Calculated properties

[LDA] GaBNAs [P-6m2], ε_biax = -0.5% in the (0001) plane: energy relative to the unstrained cell = 1.421 meV/atom, mean in-plane stress, positive in tension = -2.889 GPa
[GFN1-xTB (tight binding)] C [R-3m], ε_biax = -2% in the (0001) plane: energy relative to the unstrained cell = 34.06 meV/atom, mean in-plane stress, positive in tension = -32.85 GPa